DFT results

Compound	Space group	Theory	Formation energy [eV/atom]	experiment
CdTi2S4	Fd-3m	r2SCAN meta-GGA	-1.35	-
Mn2CaSrO6	No. 20	r2SCAN+U	-2.54	-
Mo2FeO7	No. 2	r2SCAN+U	-1.84	-
Pb2Ni2Ca13	No. 139	r2SCAN meta-GGA	-0.18	-
ZrCrScO5	No. 36	DFT (PBE)	-2.94	-
KRuS2O8	No. 148	r2SCAN meta-GGA	-1.50	-
GaTi2N MAX phase	-	r2SCAN meta-GGA	-1.33	-
U3N2Te2	No. 139	DFT (PBE)	-1.05	-
Ni2CoSi	F-43m	r2SCAN meta-GGA	-0.28	-
WAlMgKO6	No. 149	r2SCAN+rVV10	-2.64	-
B2 TlMg	-	r2SCAN meta-GGA	-0.03	formation enthalpy -12 kcal/mol (298 K)
BaBi2O6	P63/mcm	r2SCANh	-1.46	-